DFT results

[r²SCAN+rVV10] C10H9Cl2HgN3 [P-1]: n(Hg 5d) per atom summed over filled states = 10, normalized first moment of the occupied Hg 5d projected density of states about the VBM = -5.83 eV, n(C 2p) per atom summed over filled states = 2.7, normalized first moment of the occupied C 2p projected density of states about the VBM = -5.32 eV, n(N 2p) per atom summed over filled states = 3.6, normalized first moment of the occupied N 2p projected density of states about the VBM = -5.29 eV